First-principles data

According to HSE06, O vacancy in the vicinity of the a-Al2O3/a-HfO2 interface (3.0 Å into the amorphous Al2O3 from interface 1, at a site bonded to 3 Al) (remark: one site in one model; this method missed its lab check) has an A_iso(27Al) of the atom with the highest spin population, q = +1 of 934.4 MHz.

According to HSE06, an O vacancy with added 2 H near the interface of Al2O3 on GaN(0001) (4.8 Å into the amorphous Al2O3 from interface 1, the Ga face, (0001), of GaN against Al2O3) (remark: one site in one model; the passivant doesn't stay bonded at the defect; this method missed its lab check) has an A_iso(27Al) of the atom with the highest spin population, q = +3 of 681.6 MHz.